Computed values

| Compound | Symmetry | Method | DOS near E_F (about ±0.2 eV) [states/eV per atom] |
|---|---|---|---|
| PdAg3 | P63/mmc | DFT-LDA | 0.281 |